First-principles data

AgBS2 (I-42d); PBEsol; mean electron mass: 0.36 electron masses
monoclinic ScSb$_3$Se$_4$Te$_2$ (Pm); LDA; mean electron mass: 0.26 electron masses